Computed values

## the reaction Mo(C6H6)(CO)2* → Mo(CO)2* + C6H6* on Mo(110)
rev-vdW-DF2 results
remark: a much lower path may exist; DFT didn't follow the whole path
Mo–C distance in the transition state, breaking bond: 3.48 Å
TS imaginary mode frequency with a frozen slab (absolute value): 102 cm⁻¹
net Bader charge of the adsorbate at the transition state: -3.05 e
ZPE correction to the forward barrier: -0.17 eV

## reaction MoCp2* + H* → Mo(Cp)* + CpH* on Mo/Si-terminated tetragonal MoSi2(110)
rev-vdW-DF2 results
remark: the saddle is only one stage's, and another may be higher; DFT didn't follow the whole path
Mo–C distance in the transition state, breaking bond: 2.88 Å
carbon-hydrogen distance in the activated complex (bond being formed): 1.19 Å
TS imaginary mode frequency with a frozen slab (absolute value): 47 cm⁻¹
net Bader charge of the adsorbate at the transition state: -0.01 e
ZPE correction to the forward barrier: 0.11 eV

## reaction Mo(Cp)* → Mo* + (Cp)* on Si-terminated Mo3Si(110)
rev-vdW-DF2 results
Mo–C distance in the transition state, breaking bond: 3.02 Å
TS imaginary mode frequency with a frozen slab (absolute value): 26 cm⁻¹
net Bader charge of the adsorbate at the transition state: -0.17 e
ZPE correction to the forward barrier: -0.08 eV